First-principles data

[HSE] orthorhombic BeO [Pnma, no. 62]: calculated band gap = 9.09 eV [expt.: BeO (P63mc): band gap = 10.6 eV]
[r2SCAN+rVV10] tetragonal CuMg₂ScTe₄ [I-42m, no. 121]: formation enthalpy = -0.86 eV atom⁻¹
[r2SCAN+rVV10] monoclinic NaAg₃Ti₂Se₆ [Cm, no. 8]: rigidity modulus = 18 GPa, Young's modulus of elasticity = 49 GPa
[r²SCAN] LiTiO2 [Pmmn]: calculated band gap = 0.00 eV
[r²SCAN] monoclinic Mg₄HgCd₃Zn₄As₈ [C2/c, no. 15]: rigidity modulus = 25 GPa, Young's modulus of elasticity = 64 GPa
[r²SCAN] rhombohedral LuIr₃Si₇ [R-3c, no. 167]: mean atomic volume = 15.0 Å^3/atom
[r²SCAN] monoclinic CuP₂Se (001) surface [C2/m, no. 12]: surface energy γ = 0.08 J/m²
[r²SCAN] Ti4TaN3 [Cmcm]: formation enthalpy = -1.50 eV atom⁻¹
[r²SCAN] orthorhombic Sr₂Te₅Cl₂ [Cmcm, no. 63]: reflectance contrast between polarisations at 633 nm = 76 points
[r2SCAN+rVV10] SrCd2As2 [P-3m1]: calculated band gap = 0.69 eV
[r²SCAN] tetragonal RuAl₃ (112) surface [I4/mmm, no. 139]: surface energy γ = 1.30 J/m²
[HSE] tetragonal SnSi₄Se₆S₄ [I-4, no. 82]: calculated smallest direct gap = 2.86 eV, density = 2.42 g cm⁻³, energy relative to competing phases = 18 meV atom⁻¹
[TASK] monoclinic Ga₇AsN₈ [Cm, no. 8]: TASK-calculated energy separation between the lowest direct gap and the fundamental gap = 0.08 eV
[r2SCAN+rVV10] monoclinic AgMg₂InSe₄ (010) surface [Cm, no. 8]: surface energy γ = 0.51 J/m²
[r²SCAN] cubic VGe [P2₁3, no. 198]: formation enthalpy = -0.26 eV atom⁻¹
[GGA-PBEsol] rhombohedral ordered Zr₀.₅Ti₀.₅N [R-3m, no. 166]: mean atomic volume = 10.6 Å^3/atom
[r²SCAN] hexagonal Ti₂GaB₂ [P-6m2, no. 187], spin-orbit: if heavy: r2SCAN electron-phonon resistivity at 300 K in the lowest-resistivity direction, including any SOC correction = 13.80 micro-ohm cm, maximum-to-minimum directional resistivity ratio from r2SCAN with any spin-orbit coupling correction = 3.22, ρph(77 K) from Ziman's formula (r2SCAN, with any SOC correction) = 1.85 micro-ohm cm, r2SCAN phonon-limited temperature coefficient of resistivity α at 300 K with any correction for spin-orbit coupling = 0.412 % per K, Drude relaxation time at 300 K (r2SCAN, with any spin-orbit correction) = 17.7 fs, unscreened plasma frequency (r2SCAN, spin-orbit corrected where applicable) = 3.92 eV
[r2SCAN+rVV10] tetragonal La₂PbSe [I4₁/amd, no. 141]: density = 7.23 g cm⁻³, energy relative to competing phases = 1 meV atom⁻¹, E_coh = 5.10 eV atom⁻¹, electronic density of states at the Fermi level N(EF) = 0.21 per eV per atom
[HSE] orthorhombic NiGeS [Pca2₁, no. 29]: calculated band gap = 0.39 eV
[r²SCAN] tetragonal Pd₅AgHg₂ [P4/mmm, no. 123]: density = 13.10 g cm⁻³, energy relative to competing phases = 10 meV atom⁻¹, E_coh = 3.21 eV atom⁻¹, electronic density of states at the Fermi level N(EF) = 0.28 per eV per atom
[r²SCAN] trigonal LiAl₃SiAs₂ [P3m1, no. 156]: density = 3.07 g cm⁻³, energy relative to competing phases = 26 meV atom⁻¹, E_coh = 3.69 eV atom⁻¹
[r2SCAN+rVV10] monoclinic CsSm₅Te₈ [C2/m, no. 12] (remark: 4f moments left out): net spin moment = 0.00 μB/atom
[Boltzmann equation in PET-MAD, on a structure that the potential relaxed and DFT didn't] tetragonal ordered Mg₀.₂Zn₀.₈S [I-4m2, no. 119], temperature: 300, grain: 20: relative coherence contribution to the lattice thermal conductivity at 300 K (BTE, machine-learned potential) = 1.11 %, 4ph share of the total scattering rate of heat-carrying phonons at 300 K (phonon BTE with an ML potential) = 12.1 %, phonon mean free path at 50% cumulative lattice thermal conductivity at 300 K (BTE, machine-learning potential) = 183.4 nm, phonon thermal conductivity along a at 300 K from the BTE with MLIP force constants = 20.71 W/m-K, b-axis lattice thermal conductivity at 300 K (machine-learned interatomic potential, phonon BTE) = 20.71 W/m-K, c-axis κ_lat at 300 K from Boltzmann transport with a machine-learned force field = 14.87 W/m-K
[r²SCAN] monoclinic MgZr₂N₃ [C2/c, no. 15]: minimum ħω_p over polarizations = 4.32 eV, intermediate-to-maximum principal plasma frequency ratio = 1, fraction of incident solar radiation absorbed by a flat surface = 50 %, visible light transmittance of a film 200 nm thick = 7 %, plasmonic figure of merit −ε′/ε″ at 555 nm = 0.00, reflectivity R(λ = 555 nm) = 9 %
[Boltzmann equation in r2SCAN] monoclinic Na₂(CO₂)(C₂O₄) [C2/c, no. 15], temperature: 300: ⟨Γ/ω⟩ (phonon BTE, r2SCAN, 300 K) = 61.39 %
[HSE06 with spin-orbit coupling where it matters, at 300 K] trigonal BeGaAsTe [P3m1, no. 156]: m*_DOS,e (HSE06) = 0.24 m₀
[r2SCAN+U] monoclinic NaCuO₂ [C2/m, no. 12], temperature: 300: r²SCAN+U Boltzmann transport lattice thermal conductivity κ_lat along [001] at 300 K = 7.42 W/m-K
[r²SCAN] orthorhombic Li₂Ni₆RhH₉ [Immm, no. 71] (remark: the magnetic order is undecided): net spin moment = 0.00 μB/atom
[Boltzmann equation in PET-MAD, on a structure that the potential relaxed and DFT didn't] NbAsO5 [P-1], temperature: 300: relative coherence contribution to the lattice thermal conductivity at 300 K (BTE, machine-learned potential) = 2.00 %, 4ph share of the total scattering rate of heat-carrying phonons at 300 K (phonon BTE with an ML potential) = 2.0 %, phonon mean free path at 50% cumulative lattice thermal conductivity at 300 K (BTE, machine-learning potential) = 48.2 nm, phonon thermal conductivity along a at 300 K from the BTE with MLIP force constants = 13.21 W/m-K, b-axis lattice thermal conductivity at 300 K (machine-learned interatomic potential, phonon BTE) = 18.07 W/m-K, c-axis κ_lat at 300 K from Boltzmann transport with a machine-learned force field = 11.78 W/m-K
[r²SCAN] orthorhombic KAg₃Au₂ [Cmmm, no. 65]: formation enthalpy = -0.14 eV atom⁻¹
[r²SCAN] trigonal KAl₃SnBiSb₃ [P3m1, no. 156], temperature: 300: lattice thermal conductivity along the c axis at 300 K (BTE, r2SCAN) = 1.08 W/m-K
[r2SCAN+rVV10] ZnIn2SnAs4 [I-4]: rigidity modulus = 32 GPa, Young's modulus of elasticity = 82 GPa